First-principles data

According to r²SCAN+rVV10//rev-vdW-DF2, decomposition of adsorbed Mo(PF3)6 to adsorbed Mo(PF3)5 and adsorbed PF3 on Mo(110) with 4.6 preadsorbed N atoms per nm² (1.75 nm² cell) (remark: the same calculation in rev-vdW-DF2 missed its lab check on clean surfaces' barriers; the layer rearranges into a higher form than its reference, and a lower one may exist; the search may have missed a lower arrangement of the layer; only an estimate, as no saddle converged; the clean surface's cell may differ in width; the clean surface's value is doubtful) has a change in transition-state energy from the clean surface, with both energies relative to the gas of 0.95 eV.
According to RPBE//rev-vdW-DF2, CH3CH2I* dissociation into C2H5* + I* on the Rh(111) surface at an acac coverage of 1.9 nm⁻² (1.57 nm² cell, acac: acetylacetonate) (remark: the clean surface's cell may differ in width) has a change in transition-state energy from the clean surface, with both energies relative to the gas of 0.66 eV.
According to optB88-vdW//rev-vdW-DF2, bond scission in CH3OH* to give CH3* and OH* on Ru(10-15) with a pre-existing C2H5 adlayer of density 5.9 nm⁻² (1.35 nm² cell) (remark: the same calculation in rev-vdW-DF2 missed its lab check on clean surfaces' barriers; the layer has a lower arrangement that the search missed; the search may have missed a lower arrangement of the layer; the clean surface was searched harder than the layer) has a change in transition-state energy from the clean surface, with both energies relative to the gas of 0.90 eV.
At the RPBE//rev-vdW-DF2 level, the reaction Co(tmeda)Cl2* → Co(CH3N(CH2)CH2CH2N(CH3)CH3)Cl2* + H* on Co/Si-terminated CoSi(100) precovered with 14.1 Si per nm² (1.56 nm² cell, tmeda: tetramethylethylenediamine) (remark: the surface itself rearranges; the clean surface was searched harder than the layer; it binds differently on the clean surface) shows a change in transition-state energy from the clean surface, with both energies relative to the gas of 1.29 eV.
At the r²SCAN+rVV10//rev-vdW-DF2 level, the reaction Al(CH3CH(CH2)CH3)3* → Al(CH3CH(CH2)CH3)2* + CH3CH(CH2)CH3* on Al/Sc-terminated Al3Sc(111) precovered with 2.0 acac per nm² (2.03 nm² cell, acac: acetylacetonate) (remark: the same calculation in rev-vdW-DF2 missed its lab check on clean surfaces' barriers; the layer rearranges into a higher form than its reference, and a lower one may exist; it binds differently on the clean surface) shows a change in transition-state energy from the clean surface, with both energies relative to the gas of 0.84 eV.
At the r²SCAN+rVV10//rev-vdW-DF2 level, the reaction Co(cyclo[C(CHCH3)CHCHCHCH])(EtCp)* → Co(EtCp)* + cyclo[C(CHCH3)CHCHCHCH]* on Si-terminated CoSi2(111) precovered with 16.1 Si per nm² (1.49 nm² cell) (remark: the same calculation in rev-vdW-DF2 missed its lab check on clean surfaces' barriers; DFT didn't follow the whole path; the clean surface's cell may differ in width; the clean surface's value is doubtful) shows a change in transition-state energy from the clean surface, with both energies relative to the gas of -0.35 eV.
According to rev-vdW-DF2, the dissociation of adsorbed SiH3N(CH3)2 into adsorbed SiH2N(CH3)2 and H on the Cl-covered, Si-terminated Mo3Si(110) surface (8.9 Cl nm⁻²) (1.35 nm² cell) (remark: this method missed its lab check on clean surfaces' barriers; the layer rearranges into a higher form than its reference, and a lower one may exist; it binds differently on the clean surface) has a change in transition-state energy from the clean surface, with both energies relative to the gas of 3.31 eV.
According to optB88-vdW//rev-vdW-DF2, the reaction SiH3N(CH3)2* → N(CH3)2* + SiH3* on Si-terminated tetragonal WSi2(112) precovered with 18.5 W per nm² (1.24 nm² cell) (remark: the same calculation in rev-vdW-DF2 missed its lab check on clean surfaces' barriers; the barrier may be too high, as the path starts above the reactants' lowest state; the layer is metastable; it binds differently on the clean surface; further bonds break past the saddle) has a change in transition-state energy from the clean surface, with both energies relative to the gas of -2.02 eV.
According to rev-vdW-DF2, the reaction Ir(MeCp)(chd)* → Ir(cyclo[C(CH2)CHCHCHCH])(chd)* + H* on Ir(211) precovered with 7.7 NH per nm² (1.82 nm² cell, chd: 1,3-cyclohexadiene) (remark: this method missed its lab check on clean surfaces' barriers; it binds differently on the clean surface) has a change in transition-state energy from the clean surface, with both energies relative to the gas of 2.67 eV.
At the rev-vdW-DF2 level, the reaction Ni(iPr-amd)2* → Ni(iPr-amd)* + iPr-amd* on Ni/Si-terminated NiSi(111) precovered with 2.6 H per nm² (1.54 nm² cell, iPr-amd: N,N'-diisopropylacetamidinate) (remark: this method missed its lab check on clean surfaces' barriers; the layer rearranges into a higher form than its reference, and a lower one may exist; the clean surface was searched harder than the layer; it binds differently on the clean surface; the clean surface's value is doubtful) shows a change in transition-state energy from the clean surface, with both energies relative to the gas of -0.60 eV.
At the r²SCAN+rVV10//rev-vdW-DF2 level, the reaction AlCl3* → AlCl2* + Cl* on Al-terminated RuAl(100) precovered with 11.2 CO per nm² (1.07 nm² cell) (remark: the same calculation in rev-vdW-DF2 missed its lab check on clean surfaces' barriers; the saddle has no imaginary mode on a rigid slab; the layer rearranges into a higher form than its reference, and a lower one may exist; it binds differently on the clean surface; the clean surface's value is doubtful) shows a change in transition-state energy from the clean surface, with both energies relative to the gas of 2.78 eV.
At the r²SCAN+rVV10//rev-vdW-DF2 level, the reaction Pt(CH2CHCH2)2* → Pt(CH2CHCH2)* + CH2CHCH2* on Si-terminated PtSi(011) (axes b < a < c) precovered with 15.8 Si per nm² (1.58 nm² cell) (remark: the same calculation in rev-vdW-DF2 missed its lab check on clean surfaces' barriers; the barrier may be far too high, as the path may not begin at the reactant's lowest pose; the surface itself rearranges; the search may have missed a lower arrangement of the layer; it binds differently on the clean surface) shows a change in transition-state energy from the clean surface, with both energies relative to the gas of 1.49 eV.
According to rev-vdW-DF2, Si3H8* → SiH3SiHSiH3* + H* on CsCl-type RuSi(110), Ru/Si termination, 2.1 C(CH2)3 per nm² precoverage (0.97 nm² cell, tmm: trimethylenemethane) (remark: this method missed its lab check on clean surfaces' barriers; the barrier may be far too high, as the path may not begin at the reactant's lowest pose; the clean surface was searched harder than the layer) has a change in transition-state energy from the clean surface, with both energies relative to the gas of 0.90 eV.
According to optB88-vdW//rev-vdW-DF2, Ni(CO)4* ⟶ Ni(CO)3* + CO* on Al/Ni-terminated NiAl(110) with a CH3 areal density of 5.3 per nm² (0.94 nm² cell) (remark: the same calculation in rev-vdW-DF2 missed its lab check on clean surfaces' barriers; the clean surface was searched harder than the layer; the clean surface's value is doubtful) has a change in transition-state energy from the clean surface, with both energies relative to the gas of 0.14 eV.